β-Si3N4 in P63/m, interstitial Au, charge +1 / r2SCAN meta-GGA / on-site IFC of Au (softest axis): 2.2 eV/Å² / intermediate principal on-site spring constant k_mid of gold: 9.7 eV/Å² / Au self-force constant along the stiffest principal axis: 9.7 eV/Å²
monoclinic Ga2O3, Hf-O pair (Hf_{Ga}–O_{i}), +1 charge state, on 6-fold gallium and 3-fold oxygen sites, in C1 symmetry / HSE06 at r²SCAN's lattice / O–O bond length at the defect: 1.474 Å